Calculated properties

According to r2SCAN, AlO₅SbSr₂ (P2₁/c) has a crystallographic density Dx of 4.69 g/cm³, an energy relative to competing phases of 79 meV/atom and a cohesive energy (E_coh) of 5.37 eV/atom.

According to r2SCAN, Rb2K2ZrPo4 (C2/c) has a crystallographic density Dx of 4.57 g/cm³, an energy relative to competing phases of -3 meV/atom and a cohesive energy (E_coh) of 3.00 eV/atom.

According to r²SCAN+rVV10, CoNiTe₃ (P312) has a crystallographic density Dx of 8.08 g/cm³, an energy relative to competing phases of 27 meV/atom, a cohesive energy (E_coh) of 3.67 eV/atom and an electronic DOS g(EF) of 0.47 per eV per atom.

At the r2SCAN level, Cu₂O₆RuZr (Ibca) shows a crystallographic density Dx of 6.11 g/cm³, an energy relative to competing phases of 128 meV/atom and a cohesive energy (E_coh) of 5.34 eV/atom.

According to r2SCAN, C₂Mg (P4₂/mnm) has a crystallographic density Dx of 2.10 g/cm³, an energy relative to competing phases of 310 meV/atom and a cohesive energy (E_coh) of 5.34 eV/atom. In the lab, it shows a density of 2.1 g/cm³ (tetragonal).

According to r²SCAN+U, CoO₆PdZr (P2₁) has a crystallographic density Dx of 6.41 g/cm³, an energy relative to competing phases of 97 meV/atom and an electronic DOS g(EF) of 0.26 per eV per atom.

At the r2SCAN level, BaGe₂O₄ (P3) shows a crystallographic density Dx of 4.83 g/cm³, an energy relative to competing phases of 120 meV/atom and a cohesive energy (E_coh) of 5.09 eV/atom.

At the r²SCAN+rVV10 level, ClO₄PSn₂ (Ama2) shows a crystallographic density Dx of 4.41 g/cm³, an energy relative to competing phases of -14 meV/atom and a cohesive energy (E_coh) of 4.79 eV/atom.

According to r2SCAN, La2NiN2 (I4/mmm) has a crystallographic density Dx of 7.11 g/cm³, an energy relative to competing phases of -27 meV/atom, a cohesive energy (E_coh) of 5.67 eV/atom and an electronic DOS g(EF) of 0.18 per eV per atom.

At the r²SCAN+rVV10 level, BiTi2O6 (C2/m) shows a crystallographic density Dx of 6.32 g/cm³, an energy relative to competing phases of 46 meV/atom and a cohesive energy (E_coh) of 5.89 eV/atom.

According to r2SCAN, CuO₅Sc₃ (P3m1) has a crystallographic density Dx of 4.07 g/cm³, an energy relative to competing phases of 75 meV/atom and a cohesive energy (E_coh) of 6.58 eV/atom.

According to r²SCAN+U, Ca3TiO4 (R-3m) has a crystallographic density Dx of 3.75 g/cm³ and an energy relative to competing phases of 66 meV/atom.